Computed values

formula, symmetry, system, method, remark, result
CsPb2F5 (100), #139, d_slab = 7.1 Å, r2SCAN, doubtful: the cell's symmetry or starting geometry may have kept it from a lower structure, γ_surf 0.4 J m-2
In2PSb (100), #5, d_slab = 17.5 Å, HSEsol, "doubtful: the k-mesh, or the interpolation on it, may be too coarse", valence band maximum below the vacuum level 5.1 eV